Calculated properties

scandium trialuminide (Pm$\bar{3}$m), substrate-free layer, 0.61 nm thick, parallel to the (100) plane, thickness 3 atomic layers, two Al-terminated surfaces, plus an ordered top-side F adlayer, areal density 6 at./nm², T = 300 K, I ∥ [011]; r2SCAN meta-GGA (remark: not checked against measurements); ballistic conductance per width (Fermi level shifted by -0.2 eV) 3.88 G₀/nm; ballistic conductance per width (Fermi level shifted by -0.1 eV) 4.29 G₀/nm; ballistic conductance per width (Fermi level shifted by +0.1 eV) 5.53 G₀/nm; ballistic conductance per width (Fermi level shifted by +0.2 eV) 5.68 G₀/nm
amorphous InGaZnO4, O atom (of a hydroxyl; neighbours Zn at 1.93 Å (which has 4 O), Ga at 1.96 Å (6 O); H at 0.992 Å; 0.99 Å from the defect) at interstitial H (charge -1; as a hydroxyl; nearest metals Zn at 2.2 Å, Ga at 2.2 Å, Ga at 2.6 Å, Zn at 2.8 Å and In at 3.1 Å); r2SCAN meta-GGA (remark: not checked against measurements; a learned potential made the glass; metals trap two of the electrons, and in HSE06 such forms are almost never as stable as charge +1; includes a lasting rearrangement of the glass; without the cell's charged background, about 0.2 eV higher per unit of positive charge; with the core hole its sign may differ); initial-state O 1s binding-energy shift (relative to its element's mean in the defect-free film) 0.04 eV; initial-state O 1s binding-energy shift (relative to the same atom without the defect) 0.08 eV
V_O+H+F near the interface of amorphous Al$_{2}$O$_{3}$ on amorphous InGaZnO$_{4}$, 2.4 Å deep in a-InGaZnO$_{4}$, measured from interface 1; HSE06 hybrid DFT (remark: one site in one model; not checked against measurements); binding energy (positive if bound) relative to a free H atom and a free F atom (charge 0 before and after) 7.38 eV
SiH4 adsorbed on GaN(0001), with NH2 on three in four of the top Ga atoms and NH3 on the rest, coverage 0.95 per nm², intact; r²SCAN+rVV10 (remark: the slab has an unscreened polarization field); deformation energy of the surface 0.00 eV; deformation energy of the adsorbate 0.00 eV; interaction energy of the deformed adsorbate and surface -0.23 eV; nonlocal dispersion term of the adsorption energy -0.13 eV; zero-point energy change on adsorption 0.03 eV; highest harmonic wavenumber of the adsorbate 2238 cm-1
H$_{2}$O over Mo(110) half covered by a (2×1) O adlayer in threefold hollows, molecular adsorbate, areal density 0.89 nm⁻²; r²SCAN+rVV10; net Bader charge on the adsorbate 0.05 e; work function change on adsorption -0.64 eV
Ru(0001)-(2×2) with 0.25 ML of O in hcp sites, surface Ru atom (bonded to H and 9 Ru; 1.2 Å below the adsorbate-free surface's top heavy atom) beside intact adsorbed NEt3, at a coverage of 0.99/nm²; r²SCAN ΔSCF on r²SCAN+rVV10 geometries (remark: its lab check passed, but had no case like this); core-level Ru 3d5/2 binding energy (from the Fermi level, calibrated to one measured line) 279.54 eV; core-level Ru 3d5/2 binding-energy shift (relative to the substrate's own line) -0.45 eV; initial-state part of the Ru 3d5/2 shift (relative to the substrate's own line) -0.42 eV; final-state (screening) part of the Ru 3d5/2 shift (relative to the substrate's own line) -0.03 eV
amorphous multicomponent oxide with In, Ga and Zn cations in a mole ratio of 5:1:3, In atom (neighbours O at 2.09, 2.12, 2.14, 2.17 and 2.29 Å; nearest metal In at 3.03 Å; 2.27 Å from the defect) at an O vacancy (charge +1; the missing O was bonded to 4 In; nearest metals In at 2.0 Å, In at 2.0 Å, In at 2.3 Å, In at 3.6 Å and In at 3.7 Å); HSE06 on r²SCAN geometries (remark: a learned potential made the glass; it may ionize in a larger cell; this form is never the stable one in HSE06); net s spin on the atom (in its PAW sphere) 0.014 electrons; net p spin on the atom (in its PAW sphere) 0.018 electrons; net d spin on the atom (in its PAW sphere) 0.007 electrons
gaseous [NbF5]2, name: niobium pentafluoride dimer; ωB97M-V without VV10//ωB97X-D3(BJ) (remark: not checked against measurements); mean static electronic polarizability 12.0 Å³
gaseous IrFCl2, name: dichlorofluoroiridium; ωB97M-V without VV10//ωB97X-D3(BJ) (remark: not checked against measurements); mean static electronic polarizability 10.1 Å³
a-SiO$_{2}$ after densification, one Kr atom, static geometry at the minimum-energy site of one simulation cell, centre 2.97 Å from the closest atom of the guest-free glass, closest contact Kr···O = 3.09 Å; r²SCAN+rVV10 (remark: the glass is a bond-switching model); Bader charge of Kr 0.02 e; largest displacement of an atom of the glass 0.13 Å; strain energy of the glass 0.02 eV
Cl on O's site in a stack of monoclinic HfO2(010) between TiN(001) electrodes, 10.3 Å from the electrode's outer plane at interface 1, in the monoclinic HfO2, at a site bonded to 3 Hf, 9.4×10¹³ per cm²; HSE06 hybrid DFT (remark: one site in one model; not checked against measurements); formation energy at the electrode's Fermi level (against Cl2 molecules and O2 molecules) 5.96 eV
monoclinic zirconia (P2$_{1}$/c), O-site S (S$_{\mathrm{O}}$), O site, CN = 3 (Zr), d$_{avg}$ = 2.09 Å, M = 0 μB (q = +6), 1 μB (q = +5), metastable at q = +6; HISS (remark: it has rearranged away from the named sites; one charge is never the lowest (negative U); an unsure charge correction; such values missed their lab check); vertical emission energy if radiative (electron capture at charge +6) 0.97 eV
otherwise clean Si(001)-2×1, with one Ge atom just under the site, reaction SiH2* → SiH* + H* (decomposition of an adsorbed fragment; the group's H moves to a surface Si atom that is two bonds from its site) bridging the two atoms of one dimer (Si and Si), 2.36 nm² cell; rev-vdW-DF2//r²SCAN+rVV10 (remark: r2SCAN+rVV10 missed its lab check on barriers; the path was followed in a higher electronic state); activation barrier 0.98 eV; reverse barrier 0.82 eV
intermediate in the aqueous cleavage of the Si-O bond of Si(CH2Cl)(OH)2-OSiH3 (a cluster model of a low-k film or a silane's monolayer) by F⁻, 3 further explicit waters, etchant at 1 mol/L, associative path; at this point: adduct; B3LYP-D4/C-PCM; Si-O distance (bond to the leaving group) 1.743 Å; Si-F distance (new bond) 1.779 Å; angle between the new bond and the bond to the leaving group 177 degrees
beta-silicon nitride (P6$_{3}$/m), interstitial Si (Si$_{\mathrm{i}}$), M$_{tot}$ = 0 μ_B at q = 0, M$_{tot}$ = 1 μ_B at q = -1; r²SCAN + one-dimensional multiphonon theory with HSE06 coupling (remark: the spin is unsure; a lower electronic state was found; one vibration describes it poorly; from an extrapolated curve; near or past the s-wave limit, so it only shows fast capture; depends on where the coupling is taken; such values missed their lab check badly, and real capture can be far faster); direct multiphonon capture cross-section at 300 K (electron capture at charge 0) 4.5e-13 cm²
amorphous Ga-Zn-O with Ga:Zn = 5:1, Ga atom (bonded to 5 O at 1.88 to 1.97 Å), sample 1, generated by quenching, no defect introduced; LAK on r²SCAN geometries (remark: such values missed their lab check; a learned potential made the glass); quadrupole coupling C_Q of ⁷¹Ga 11.3 MHz
α-Al2O3 (R-3c), N on O's site next to a vacancy of Al, charge -1, spin 1/2, about C1 symmetry, nucleus: Al with 5 O at 1.82 to 2.02 Å and 1 N at 2.00 Å, 2.0 Å from the atom with the most spin; PBEsol on HSE06 geometries; quadrupole coupling eQVzz/h of ²⁷Al 3.28 MHz; net spin on the atom (in its Voronoi cell) 0.002 electrons
process WF$_{2}$Cl$_{2}$(g) + e⁻ → WFCl$_{2}$(g) + F⁺(g) + 2e⁻; B2GP-PLYP-D3(BJ)//ωB97X-D3(BJ) (remark: not checked against measurements); thermochemical threshold energy at 0 K 22.40 eV
the second transition state in the aqueous cleavage of the Si-N bond of Si(OH)3-N(SiH3)2 (a cluster model of silicon nitride) by F⁻ with NH4⁺, 3 further explicit waters, etchant at 1 mol/L, its parts already together, associative path; at this point: H transfer; ωB97M-V/SMD//B3LYP-D4; Si-N Wiberg bond order (bond to the leaving group) 0.46; intrinsic atomic orbital charge on the central Si 1.87 e; intrinsic atomic orbital charge on the leaving N -1.21 e
amorphous multicomponent oxide with In, Ga and Zn cations in a mole ratio of 3:1:1, In atom (neighbours O at 2.06, 2.13, 2.14, 2.16 and 2.31 Å; nearest metal Zn at 3.05 Å; 4.32 Å from the defect) at an O vacancy (charge +1; the missing O was bonded to 2 In and 2 Zn; nearest metals Zn at 1.7 Å, In at 2.1 Å, Zn at 2.3 Å, In at 2.4 Å and In at 3.8 Å); HSE06 on r²SCAN geometries (remark: a learned potential made the glass; it may ionize in a larger cell; this form is never the stable one in HSE06); net s spin on the atom (in its PAW sphere) 0.003 electrons; net p spin on the atom (in its PAW sphere) 0.002 electrons; net d spin on the atom (in its PAW sphere) 0.001 electrons
tungsten carbide (P$\bar{6}$m2), vacancy-assisted Mn migration, occupying the W lattice site, associated with a missing W atom; r2SCAN meta-GGA; Bader charge of Mn (in the lowest state) 1.02 e; magnetic moment of Mn (in the lowest state) 1.83 μB; relaxation volume (in the lowest state) -5.6 Å³; shortest Mn-C distance (in the lowest state) 2.15 Å
gas-phase reaction TiF4(OMe2) → TiF4 + Me2O; PBE0-D3(BJ); Ti-O distance to the leaving ligand in the reactant 2.263 Å; total Wiberg-Mayer bond order to the leaving ligand 0.21; relaxed force constant of the bond that breaks 58 N/m; Bader charge on the leaving ligand in the reactant 0.07 e; electronic dissociation energy to unrelaxed fragments 95 kJ/mol
Si(100)-(2×1):H with one H per dimer atom, reaction TiI4 → TiI3* + I* (opening one of the surface's Si-Si bonds), simulation cell cross-section 1.18 nm²; optB88-vdW//r²SCAN+rVV10 (remark: r2SCAN+rVV10 missed its lab check on barriers); activation barrier (from the adsorbed state) 1.43 eV; transition-state energy (relative to the separated reactants) 0.81 eV
diamond-cubic Ge (Fd-3m) with 3.12% of its atoms replaced by P (1.4×10²¹ cm⁻³), periodically doped with neutral impurities, r2SCAN cell parameters from before doping, excluding SOC, CB edge read at the L point; HSE06 on r²SCAN geometries (remark: not checked against measurements); energy of the conduction valley at Γ relative to the band edge (undoped host) -0.047 eV; change on doping in the energy of the conduction valley at Γ relative to the band edge -0.125 eV; energy of the conduction valley at 0.81 of the way from Γ to X relative to the band edge (undoped host) 0.323 eV; change on doping in the energy of the conduction valley at 0.81 of the way from Γ to X relative to the band edge 0.034 eV
a-SiC:H with 42 at.% H (modeled as Si$_{40}$C$_{44}$H$_{60}$), reaction Si-H + HCl → Si-Cl + H2 of one molecule with one Si-H bond, at one 1.49 Å bond picked for a low transition state and for a low product, with the attacked Si bonded to 1 H and 3 C, and the leaving H to 1 Si; r²SCAN on r²SCAN+rVV10 geometries (remark: barely checked against measurements; the glass is a bond-switching model; probably about 0.2 eV too low, to judge by coupled cluster on molecules); transition-state energy (relative to the free gas and the empty glass) 0.99 eV; activation barrier (from the molecule's lowest state beside the bond) 0.65 eV
monoclinic HfO$_{2}$($\bar{1}$11) hydroxylated to 2.3 bridged and 2.3 terminal OH groups/nm², surface Hf atom (bonded to 6 O, and to N of the adsorbate; 1.6 Å below the adsorbate-free surface's top heavy atom) beside the adsorbed product of the step (O)2Hf(NMe2)2* + H2O → (O)2Hf(NMe2)(OH)* + HNMe2 (earlier: Hf(NMe2)4 binds at O-H and loses NMe2 as HNMe2, then the grafted group loses NMe2 as HNMe2 to another O-H), at a coverage of 0.76/nm²; HSE06 ΔSCF on r²SCAN+rVV10 geometries (remark: its lab check passed, but had no case like this; the product may have lower forms; less sure for a transition metal in a compound); core-level Hf 4f7/2 binding-energy shift (relative to the substrate's own line) 0.09 eV
Cu(111) with 1.1 Br/nm² on the terrace, etch step *CuBr + *Br → CuBr2(g) (the Cu is an adatom, and takes Br from the terrace), 0.88 nm^2 surface supercell; RPBE//r²SCAN+rVV10 (remark: not checked against measurements; a higher saddle may lie on the way); activation barrier 0.08 eV; reverse barrier (from the adsorbed products) 0.22 eV
tungsten (Im$\bar{3}$m), O in an interstitial position (O$_{\mathrm{i}}$); DFT (PBEsol) (remark: not checked against measurements); formation energy relative to that of O's most stable site 0.00 eV
vacuum-separated Hf$_{0.5}$Zr$_{0.5}$O$_{2}$ (101) slab containing 8 cation planes and constructed from the non-centrosymmetric orthorhombic structure (space group Pca2_1), 1:1 replacement of O with NH on both faces, 1 per face per 37 Å² cell, Hf and Zr occupying alternate planes, polar along c; HSE06 on r²SCAN+rVV10 geometries (remark: not checked against measurements); energy of the crystal that it was cut from relative to the bulk monoclinic (P21/c) phase 66.5 meV per cation
amorphous In-Ga-Zn oxide (In:Ga:Zn = 4:1:1), O atom (neighbours Ga at 1.88 Å (which has 4 O), In at 2.10 Å (5 O), In at 2.11 Å (4 O); 2.62 Å from the defect) at an O vacancy (charge 0; the missing O was bonded to 4 In; nearest metals In at 1.7 Å, In at 1.9 Å, In at 2.4 Å, In at 2.7 Å and In at 3.5 Å); r²SCAN with a full core hole (remark: such values missed their lab check; a learned potential made the glass); shift of the onset of the O K-edge absorption (relative to the same atom without the defect) -0.34 eV; shift of the centroid of the O K-edge absorption (relative to the same atom without the defect) -0.36 eV
O$_{2}$ adsorbed on Cl-terminated Ge(100)-(2×1) with one Cl per dimer atom, coverage 0.78 per nm², reacted: 2 of its O on 1 Ge, inserted into a surface bond, and in the surface 1 Ge-Ge bond opened; rev-vdW-DF2//r²SCAN+rVV10 (remark: not checked against measurements; other products may be lower); reactive adsorption energy from the gas (negative if exothermic) -1.18 eV
6.25 cat.% Y-doped tetragonal ZrO$_{2}$ (P42/nmc) with 1.56% compensating plus 1.56% uncompensated vacancies on the O sites, cell and ions relaxed to zero stress, single Zr$_{30}$Y$_{2}$O$_{62}$ SQS cell; DFT (PBEsol) (remark: the same calculation in r2SCAN+rVV10 missed its lab check); energy relative to the polar Pca21 phase -9.0 meV per formula unit